Crystal; Space group; expt.; Functional; Remark; Result
Rb4SnCl6; R-3c; -; G0W0 with the Bethe-Salpeter equation (from r2SCAN); -; "calculated E_g^opt (G0W0+BSE) 4.72 eV; lowest zero-momentum exciton energy E_X (G0W0/BSE) 4.82 eV; calculated E_b of the optical-gap exciton 1.39 eV"
CsScMo2O8; P-3m1; -; G0W0 with the Bethe-Salpeter equation (from r2SCAN); -; "calculated E_g^opt (G0W0+BSE) 4.44 eV; lowest zero-momentum exciton energy E_X (G0W0/BSE) 4.45 eV; calculated E_b of the optical-gap exciton 1.96 eV"
2H-ZnSe; -; band gap 2.8 eV (wurtzite); G0W0 with the Wannier-Mott model (from r2SCAN); with the Wannier-Mott model standing in for that equation; calculated E_g^opt (G0W0+BSE) 2.74 eV
Rb2CaMgH6; Fm-3m; -; G0W0 with the Bethe-Salpeter equation (from r2SCAN); -; "calculated E_g^opt (G0W0+BSE) 5.34 eV; lowest zero-momentum exciton energy E_X (G0W0/BSE) 5.35 eV; calculated E_b of the optical-gap exciton 0.74 eV"
Cs2HBr; Pmma; -; G0W0 with the Bethe-Salpeter equation (from r2SCAN); -; "calculated E_g^opt (G0W0+BSE) 4.61 eV; lowest zero-momentum exciton energy E_X (G0W0/BSE) 4.64 eV; calculated E_b of the optical-gap exciton 0.91 eV"
Ca2NCl; R-3m; -; G0W0 with the Bethe-Salpeter equation (from r2SCAN); -; "calculated E_g^opt (G0W0+BSE) 3.61 eV; lowest zero-momentum exciton energy E_X (G0W0/BSE) 3.62 eV; calculated E_b of the optical-gap exciton 0.58 eV"
Cs2Li2TiO4; P-1; -; G0W0 with the Bethe-Salpeter equation (from r2SCAN); estimated for the indirect exciton, with the direct one at 5.30 eV; calculated E_g^opt (G0W0+BSE) 5.19 eV
KMgBr3; Pnma; -; G0W0 with the Bethe-Salpeter equation (from r2SCAN); -; "calculated E_g^opt (G0W0+BSE) 5.75 eV; lowest zero-momentum exciton energy E_X (G0W0/BSE) 5.75 eV; calculated E_b of the optical-gap exciton 0.62 eV"
cubic RbClO4; F-43m; -; G0W0 with the Bethe-Salpeter equation (from r2SCAN); -; "calculated E_g^opt (G0W0+BSE) 7.53 eV; lowest zero-momentum exciton energy E_X (G0W0/BSE) 7.54 eV; calculated E_b of the optical-gap exciton 1.74 eV"
BaAlSi5O2N7; P1; -; G0W0 with the Bethe-Salpeter equation (from r2SCAN); estimated for the indirect exciton, with the direct one at 6.00 eV; calculated E_g^opt (G0W0+BSE) 5.38 eV
RhVO4; I4_1md; -; G0W0 with the Wannier-Mott model (from r2SCAN); with the Wannier-Mott model standing in for that equation; calculated E_g^opt (G0W0+BSE) 0.66 eV
monoclinic YBO3; -; -; G0W0 with the Bethe-Salpeter equation (from r2SCAN); -; "calculated E_g^opt (G0W0+BSE) 7.35 eV; lowest zero-momentum exciton energy E_X (G0W0/BSE) 7.37 eV; calculated E_b of the optical-gap exciton 0.95 eV"
Rb2Mg2AsP; P4mm; -; G0W0 with the Wannier-Mott model (from r2SCAN); with the Wannier-Mott model standing in for that equation; calculated E_g^opt (G0W0+BSE) 2.56 eV
Tl3NbTe4; I-43m; -; G0W0 with the Wannier-Mott model (from r2SCAN); with the binding by the Wannier-Mott model; calculated E_g^opt (G0W0+BSE) 2.03 eV
olivine-type Mg2SiS4; -; -; G0W0 with the Wannier-Mott model (from r2SCAN); with the binding by the Wannier-Mott model; calculated E_g^opt (G0W0+BSE) 4.74 eV
antifluorite Na2S; Fm-3m; -; G0W0 with the Bethe-Salpeter equation (from r2SCAN); -; "calculated E_g^opt (G0W0+BSE) 4.32 eV; lowest zero-momentum exciton energy E_X (G0W0/BSE) 4.32 eV; calculated E_b of the optical-gap exciton 0.46 eV"